PbGe3O8 in P2 by TM (remark: doubtful: the cell isn't fully relaxed) → directionally averaged hole effective mass (harmonic mean) 3.102 m₀, mixing enthalpy with respect to Pbcn PbO2 and Pbcn GeO2 53.67 meV atom⁻¹
Hf2ZrNi2Pd2As4 in Fmm2 by r2SCAN meta-GGA → directionally averaged hole effective mass (harmonic mean) 0.309 m₀, mixing enthalpy with respect to I-42m Hf2ZrNi4As4 and I-42m Hf2ZrPd4As4 8.837 meV atom⁻¹
Cs2Mg2Zn6As5P in Fmm2 by DFT-LDA (remark: doubtful: the gap is so narrow that the bands may be inverted) → directionally averaged hole effective mass (harmonic mean) 0.257 m₀
Al3GaSb2As2 in Amm2 by DFT (PBEsol) → directionally averaged hole effective mass (harmonic mean) 0.196 m₀, largest normal-mode wavenumber at the simulation cell's Brillouin-zone center 360.4 cm-1, mixing enthalpy with respect to Cmmm Al2SbAs and Cmmm Ga2SbAs 4.360 meV atom⁻¹
SnGe3Se8 in C2 by r2SCAN meta-GGA → directionally averaged hole effective mass (harmonic mean) 0.528 m₀, G_VRH 11.46 GPa, isotropic Young's modulus in the Voigt–Reuss–Hill (VRH) scheme 28.46 GPa, Poisson's ratio (Voigt–Reuss–Hill average) 0.241, polycrystalline P-wave velocity 2.712 km/s, polycrystalline transverse sound velocity 1.584 km/s
RbLiBr2 in Immm by TASK (remark: doubtful) → directionally averaged hole effective mass (harmonic mean) 1.298 m₀
Cu4Zn2SnGeSe8 in Amm2 by LAK (remark: doubtful: the gap is so narrow that the bands may be inverted) → directionally averaged hole effective mass (harmonic mean) 0.169 m₀
HfSn4S9Se in Cm, two-dimensional crystal, 1-layer slab by r²SCAN+D3(BJ)-ATM → directionally averaged hole effective mass (harmonic mean) 0.314 m₀
HgNO3I in Pnma by rVV10 → directionally averaged hole effective mass (harmonic mean) 3.195 m₀
alpha-PbO2-type GeO2 by r2SCAN meta-GGA (remark: doubtful) → directionally averaged hole effective mass (harmonic mean) 0.966 m₀
Pb8Se5STe2 in F222 by r2SCAN meta-GGA (remark: doubtful) → directionally averaged hole effective mass (harmonic mean) 0.127 m₀
InAlGaAs2Sb in P1 by DFT (PBEsol) (remark: doubtful: it relaxed to a cell whose proportions differ from the given one's by over 8%) → directionally averaged hole effective mass (harmonic mean) 0.066 m₀, G_VRH 32.01 GPa, isotropic Young's modulus in the Voigt–Reuss–Hill (VRH) scheme 81.36 GPa, largest normal-mode wavenumber at the simulation cell's Brillouin-zone center 341.8 cm-1, mixing enthalpy with respect to Cm InAl2As2Sb and Cm InGa2As2Sb 1.903 meV atom⁻¹, Poisson's ratio (Voigt–Reuss–Hill average) 0.271
Be2SeTe in I-42d by MGGAC → directionally averaged hole effective mass (harmonic mean) 0.477 m₀
MgCdZn2Te4 in R3m by r2SCAN meta-GGA → directionally averaged hole effective mass (harmonic mean) 0.306 m₀
W4Se7S in Cm by r²SCAN+D3(BJ) → directionally averaged hole effective mass (harmonic mean) 0.800 m₀, mixing enthalpy with respect to P63/mmc WSe2 and P63/mmc WS2 2.517 meV atom⁻¹
AsSeCl in P63mc by rVV10 → directionally averaged hole effective mass (harmonic mean) 0.733 m₀, G_VRH 17.82 GPa, isotropic Young's modulus in the Voigt–Reuss–Hill (VRH) scheme 45.27 GPa, elastic tensor component C11 78.52 GPa, elastic tensor component C12 27.27 GPa
InPbClI2 in Cmcm by SOGGA → directionally averaged hole effective mass (harmonic mean) 0.605 m₀
HfSnPtSe6 in R3, sheet, 2 layers by SOGGA → directionally averaged hole effective mass (harmonic mean) 0.303 m₀
Sn2PtSe2S4 in Cm by r²SCAN+D3(BJ) → directionally averaged hole effective mass (harmonic mean) 0.668 m₀, mixing enthalpy with respect to C2/m Sn2PtS6 and C2/m Sn2PtSe6 15.69 meV atom⁻¹
Mg4As3P5 in P1 by vdW-DF-cx → directionally averaged hole effective mass (harmonic mean) 0.834 m₀
BaScAuTe3 in P2_1/m by r2SCAN meta-GGA → directionally averaged hole effective mass (harmonic mean) 0.341 m₀
CaV2O5 in Cmcm by HSE06 hybrid DFT → directionally averaged hole effective mass (harmonic mean) 6.413 m₀, highest spin magnetic moment among all atomic sites 0.774 μ_B
Al2Te2ClI in P1 by r²SCAN+rVV10 → directionally averaged hole effective mass (harmonic mean) 0.692 m₀
MgCdHg4S6 in Cm by v2-sregTM → directionally averaged hole effective mass (harmonic mean) 0.253 m₀